Crystal & Symmetry & System & Method & Remark & Result \\
\hline
AuInGeS3 & #63 & electron carriers & HSE06 + SOC & - & thermopower at 900 K for a doping level of 1e+18 cm⁻³ -579 uV/K; thermopower at 900 K for a doping level of 1e+19 cm⁻³ -384 uV/K; thermopower at 900 K for a doping level of 1e+20 cm⁻³ -210 uV/K; thermopower at 900 K for a doping level of 1e+21 cm⁻³ -106 uV/K \\
Pd3P2S8 & #164 & p-type conduction & HSE06 + SOC & - & thermopower at 900 K for a doping level of 1e+18 cm⁻³ 745 uV/K; thermopower at 900 K for a doping level of 1e+19 cm⁻³ 546 uV/K; thermopower at 900 K for a doping level of 1e+20 cm⁻³ 350 uV/K; thermopower at 900 K for a doping level of 1e+21 cm⁻³ 167 uV/K \\
B2AsP & I-42d & holes & HSE06 + SOC & - & thermopower at 900 K for a doping level of 1e+18 cm⁻³ 644 uV/K; thermopower at 900 K for a doping level of 1e+19 cm⁻³ 446 uV/K; thermopower at 900 K for a doping level of 1e+20 cm⁻³ 256 uV/K; thermopower at 900 K for a doping level of 1e+21 cm⁻³ 98 uV/K \\
SnGe4O9 & #5 & p-type conduction & HSE06 + SOC & - & thermopower at 900 K for a doping level of 1e+18 cm⁻³ 815 uV/K; thermopower at 900 K for a doping level of 1e+19 cm⁻³ 616 uV/K; thermopower at 900 K for a doping level of 1e+20 cm⁻³ 418 uV/K; thermopower at 900 K for a doping level of 1e+21 cm⁻³ 217 uV/K \\
Mg3CdTe4 & P-4m2 & electrons & r2SCAN + SOC & - & thermopower at 900 K for a doping level of 1e+18 cm⁻³ -433 uV/K; thermopower at 900 K for a doping level of 1e+19 cm⁻³ -242 uV/K; thermopower at 900 K for a doping level of 1e+20 cm⁻³ -109 uV/K \\
Ba2SrHf2O7 & #139 & p-type conduction & HSE06 + SOC & - & thermopower at 900 K for a doping level of 1e+18 cm⁻³ 873 uV/K; thermopower at 900 K for a doping level of 1e+19 cm⁻³ 675 uV/K; thermopower at 900 K for a doping level of 1e+20 cm⁻³ 477 uV/K; thermopower at 900 K for a doping level of 1e+21 cm⁻³ 279 uV/K \\
MoSeS & P-3m1 & holes & r2SCAN + SOC & The undoped crystal's own electrons and holes change the coefficient by 10 μV/K or more up to 10¹⁹ per cm³ at 900 K, and the second set's often at heavier doping and lower temperature too. Those values hang on the gap, and on giving electrons and holes the same relaxation time. r2SCAN usually makes a gap too narrow. HSE06 gives these bands a gap of 1.26 eV & thermopower at 900 K for a doping level of 1e+18 cm⁻³ 96 uV/K; thermopower at 900 K for a doping level of 1e+19 cm⁻³ 397 uV/K; thermopower at 900 K for a doping level of 1e+20 cm⁻³ 226 uV/K; thermopower at 900 K for a doping level of 1e+21 cm⁻³ 68 uV/K \\
triclinic Na4P4O12·4H2O & - & electron carriers & r2SCAN + SOC & - & thermopower at 900 K for a doping level of 1e+18 cm⁻³ -558 uV/K; thermopower at 900 K for a doping level of 1e+19 cm⁻³ -361 uV/K; thermopower at 900 K for a doping level of 1e+20 cm⁻³ -175 uV/K \\
SnS & #63 & electron carriers & HSE06 + SOC & - & thermopower at 900 K for a doping level of 1e+18 cm⁻³ -602 uV/K; thermopower at 900 K for a doping level of 1e+19 cm⁻³ -405 uV/K; thermopower at 900 K for a doping level of 1e+20 cm⁻³ -216 uV/K; thermopower at 900 K for a doping level of 1e+21 cm⁻³ -91 uV/K \\
Sr2Ca3Sb4 & #14 & p-type conduction & r2SCAN + SOC & The undoped crystal's own electrons and holes change the coefficient by 10 μV/K or more up to 10¹⁸ per cm³ at 300 K, up to 10²⁰ at 600 K and up to 10²⁰ at 900 K, and the second set's often at heavier doping and lower temperature too. Those values, of which some even have their sign reversed, hang on the gap, and on giving electrons and holes the same relaxation time. r2SCAN usually makes a gap too narrow. HSE06 gives these bands a gap of 0.52 eV & thermopower at 900 K for a doping level of 1e+18 cm⁻³ -92 uV/K; thermopower at 900 K for a doping level of 1e+19 cm⁻³ -79 uV/K; thermopower at 900 K for a doping level of 1e+20 cm⁻³ 37 uV/K; thermopower at 900 K for a doping level of 1e+21 cm⁻³ 114 uV/K \\
Ag3BiCd2O6 & C2/m & holes & HSE06 + SOC & - & thermopower at 900 K for a doping level of 1e+18 cm⁻³ -113 uV/K; thermopower at 900 K for a doping level of 1e+19 cm⁻³ 499 uV/K; thermopower at 900 K for a doping level of 1e+20 cm⁻³ 412 uV/K; thermopower at 900 K for a doping level of 1e+21 cm⁻³ 213 uV/K \\
C14H16N14Zn & #12 & electron carriers & HSE06 + SOC & - & thermopower at 900 K for a doping level of 1e+18 cm⁻³ -701 uV/K; thermopower at 900 K for a doping level of 1e+19 cm⁻³ -503 uV/K; thermopower at 900 K for a doping level of 1e+20 cm⁻³ -305 uV/K; thermopower at 900 K for a doping level of 1e+21 cm⁻³ -113 uV/K \\
SrGeF6 & #225 & electron carriers & r2SCAN + SOC & - & thermopower at 900 K for a doping level of 1e+18 cm⁻³ -580 uV/K; thermopower at 900 K for a doping level of 1e+19 cm⁻³ -382 uV/K; thermopower at 900 K for a doping level of 1e+20 cm⁻³ -194 uV/K; thermopower at 900 K for a doping level of 1e+21 cm⁻³ -59 uV/K \\
KErO2 & #166 & electron carriers & r2SCAN + SOC & - & thermopower at 900 K for a doping level of 1e+18 cm⁻³ -691 uV/K; thermopower at 900 K for a doping level of 1e+19 cm⁻³ -493 uV/K; thermopower at 900 K for a doping level of 1e+20 cm⁻³ -298 uV/K; thermopower at 900 K for a doping level of 1e+21 cm⁻³ -127 uV/K \\
Nb2S9 & P-1 & electrons & r2SCAN + SOC & The undoped crystal's own electrons and holes change the coefficient by 10 μV/K or more up to 10¹⁸ per cm³ at 900 K, and the second set's often at heavier doping and lower temperature too. Those values hang on the gap, and on giving electrons and holes the same relaxation time. r2SCAN usually makes a gap too narrow. HSE06 gives these bands a gap of 2.04 eV & thermopower at 900 K for a doping level of 1e+18 cm⁻³ -717 uV/K; thermopower at 900 K for a doping level of 1e+19 cm⁻³ -550 uV/K; thermopower at 900 K for a doping level of 1e+20 cm⁻³ -352 uV/K; thermopower at 900 K for a doping level of 1e+21 cm⁻³ -155 uV/K \\
SiO2 & #9 & electron carriers & r2SCAN + SOC & - & thermopower at 900 K for a doping level of 1e+18 cm⁻³ -561 uV/K; thermopower at 900 K for a doping level of 1e+19 cm⁻³ -364 uV/K; thermopower at 900 K for a doping level of 1e+20 cm⁻³ -178 uV/K \\
Na2Zn2O3 & #14 & p-type conduction & HSE06 + SOC & - & thermopower at 900 K for a doping level of 1e+18 cm⁻³ 741 uV/K; thermopower at 900 K for a doping level of 1e+19 cm⁻³ 543 uV/K; thermopower at 900 K for a doping level of 1e+20 cm⁻³ 348 uV/K; thermopower at 900 K for a doping level of 1e+21 cm⁻³ 174 uV/K \\
Y4Te2SeS4 & C2/m & holes & HSE06 + SOC & - & thermopower at 900 K for a doping level of 1e+18 cm⁻³ 733 uV/K; thermopower at 900 K for a doping level of 1e+19 cm⁻³ 535 uV/K; thermopower at 900 K for a doping level of 1e+20 cm⁻³ 337 uV/K; thermopower at 900 K for a doping level of 1e+21 cm⁻³ 139 uV/K \\
Rb2Au3Tl & #51 & p-type conduction & HSE06 + SOC & - & thermopower at 900 K for a doping level of 1e+18 cm⁻³ -14 uV/K; thermopower at 900 K for a doping level of 1e+19 cm⁻³ -14 uV/K; thermopower at 900 K for a doping level of 1e+20 cm⁻³ -10 uV/K; thermopower at 900 K for a doping level of 1e+21 cm⁻³ 11 uV/K \\
CoSc7Cl12 & #148 & electron carriers & r2SCAN + SOC & The undoped crystal's own electrons and holes change the coefficient by 10 μV/K or more up to 10²⁰ per cm³ at 300 K, up to 10²¹ at 600 K and up to 10²¹ at 900 K, and the second set's often at heavier doping and lower temperature too. Those values, of which some even have their sign reversed, hang on the gap, and on giving electrons and holes the same relaxation time. r2SCAN usually makes a gap too narrow. HSE06 gives these bands a gap of 0.65 eV; The electrons are so heavy that they may hop rather than move in bands, which the calculation assumes & thermopower at 900 K for a doping level of 1e+18 cm⁻³ 162 uV/K; thermopower at 900 K for a doping level of 1e+19 cm⁻³ 162 uV/K; thermopower at 900 K for a doping level of 1e+20 cm⁻³ 160 uV/K; thermopower at 900 K for a doping level of 1e+21 cm⁻³ 114 uV/K \\
ordered AgIn0.5Al0.5O2 & #164 & electron carriers & HSE06 + SOC & - & thermopower at 900 K for a doping level of 1e+18 cm⁻³ -520 uV/K; thermopower at 900 K for a doping level of 1e+19 cm⁻³ -324 uV/K; thermopower at 900 K for a doping level of 1e+20 cm⁻³ -143 uV/K \\
BaLaCuTe2Se & #63 & electron carriers & HSE06 + SOC & - & thermopower at 900 K for a doping level of 1e+18 cm⁻³ -545 uV/K; thermopower at 900 K for a doping level of 1e+19 cm⁻³ -350 uV/K; thermopower at 900 K for a doping level of 1e+20 cm⁻³ -167 uV/K \\
Cu4SiP8 & #88 & electron carriers & r2SCAN + SOC & - & thermopower at 900 K for a doping level of 1e+18 cm⁻³ -726 uV/K; thermopower at 900 K for a doping level of 1e+19 cm⁻³ -534 uV/K; thermopower at 900 K for a doping level of 1e+20 cm⁻³ -338 uV/K; thermopower at 900 K for a doping level of 1e+21 cm⁻³ -153 uV/K \\
LuNbO4 & #12 & electron carriers & r2SCAN + SOC & - & thermopower at 900 K for a doping level of 1e+18 cm⁻³ -683 uV/K; thermopower at 900 K for a doping level of 1e+19 cm⁻³ -485 uV/K; thermopower at 900 K for a doping level of 1e+20 cm⁻³ -289 uV/K; thermopower at 900 K for a doping level of 1e+21 cm⁻³ -110 uV/K \\
BiGa2O2(AsO4) & #15 & p-type conduction & HSE06 + SOC & - & thermopower at 900 K for a doping level of 1e+18 cm⁻³ 810 uV/K; thermopower at 900 K for a doping level of 1e+19 cm⁻³ 612 uV/K; thermopower at 900 K for a doping level of 1e+20 cm⁻³ 414 uV/K; thermopower at 900 K for a doping level of 1e+21 cm⁻³ 217 uV/K \\
SrSnF6 & #225 & p-type conduction & r2SCAN + SOC & The holes are so heavy that they may hop rather than move in bands, which the calculation assumes & thermopower at 900 K for a doping level of 1e+18 cm⁻³ 909 uV/K; thermopower at 900 K for a doping level of 1e+19 cm⁻³ 711 uV/K; thermopower at 900 K for a doping level of 1e+20 cm⁻³ 512 uV/K; thermopower at 900 K for a doping level of 1e+21 cm⁻³ 313 uV/K \\
AlGeS & #166 & p-type conduction & HSE06 + SOC & - & thermopower at 900 K for a doping level of 1e+18 cm⁻³ 274 uV/K; thermopower at 900 K for a doping level of 1e+19 cm⁻³ 341 uV/K; thermopower at 900 K for a doping level of 1e+20 cm⁻³ 175 uV/K \\
HfOS & #198 & electron carriers & r2SCAN + SOC & - & thermopower at 900 K for a doping level of 1e+18 cm⁻³ -765 uV/K; thermopower at 900 K for a doping level of 1e+19 cm⁻³ -567 uV/K; thermopower at 900 K for a doping level of 1e+20 cm⁻³ -369 uV/K; thermopower at 900 K for a doping level of 1e+21 cm⁻³ -178 uV/K \\
Ag3VS4 & #31 & electron carriers & r2SCAN + SOC & The undoped crystal's own electrons and holes change the coefficient by 10 μV/K or more up to 10¹⁸ per cm³ at 600 K and up to 10¹⁹ at 900 K, and the second set's often at heavier doping and lower temperature too. Those values, of which some even have their sign reversed, hang on the gap, and on giving electrons and holes the same relaxation time. r2SCAN usually makes a gap too narrow. HSE06 gives these bands a gap of 1.38 eV & thermopower at 900 K for a doping level of 1e+18 cm⁻³ 172 uV/K; thermopower at 900 K for a doping level of 1e+19 cm⁻³ -318 uV/K; thermopower at 900 K for a doping level of 1e+20 cm⁻³ -391 uV/K; thermopower at 900 K for a doping level of 1e+21 cm⁻³ -196 uV/K \\
AgAlSiS4 & #82 & p-type conduction & r2SCAN + SOC & - & thermopower at 900 K for a doping level of 1e+18 cm⁻³ 815 uV/K; thermopower at 900 K for a doping level of 1e+19 cm⁻³ 616 uV/K; thermopower at 900 K for a doping level of 1e+20 cm⁻³ 418 uV/K; thermopower at 900 K for a doping level of 1e+21 cm⁻³ 218 uV/K \\
AgBiIn4S8 & R3m & holes & HSE06 + SOC & - & thermopower at 900 K for a doping level of 1e+18 cm⁻³ -193 uV/K; thermopower at 900 K for a doping level of 1e+19 cm⁻³ 382 uV/K; thermopower at 900 K for a doping level of 1e+20 cm⁻³ 329 uV/K; thermopower at 900 K for a doping level of 1e+21 cm⁻³ 123 uV/K \\
Sr2Si5N8 & #31 & p-type conduction & r2SCAN + SOC & - & thermopower at 900 K for a doping level of 1e+18 cm⁻³ 764 uV/K; thermopower at 900 K for a doping level of 1e+19 cm⁻³ 566 uV/K; thermopower at 900 K for a doping level of 1e+20 cm⁻³ 368 uV/K; thermopower at 900 K for a doping level of 1e+21 cm⁻³ 178 uV/K \\